Calculated properties

The reaction SiMe3(NMe2) → SiMe3* + NMe2* (dissociative adsorption) on clean (0001) surface of the α polymorph of Al2O3 (lateral cell area of 1.37 nm²) was studied in r²SCAN+rVV10, where its Si-O distance at the transition state (a bond that the reaction forms) equals 2.01 Å, its N-Al distance at the transition state (a bond that the reaction forms) equals 1.88 Å, its Si-N distance at the transition state (a bond that the reaction breaks) equals 2.00 Å and its lower bound on the transition state's imaginary frequency equals 121 cm-1.

Within r²SCAN+rVV10, the etch step (*Si)(*SiH)2SiH + H2O(g) + H2O(g) → (*Si)(*SiH)SiH(OH) + *SiH2 + H2O(g) (H2O breaking the Si-Si chain bond, with a second H2O as the proton's relay) on Si(110), with one H on each top Si atom (1.25 nm² cell) is found to have a Si-O distance at the transition state (a bond that the reaction forms) of 1.75 Å, a O-H distance at the transition state (a bond that the reaction forms) of 1.13 Å, a Si-H distance at the transition state (a bond that the reaction forms) of 2.09 Å, a O-H distance at the transition state (a bond that the reaction breaks, shorter of two) of 1.07 Å, a O-H distance at the transition state (a bond that the reaction breaks, longer of two) of 1.32 Å and a Si-Si distance at the transition state (a bond that the reaction breaks) of 3.22 Å.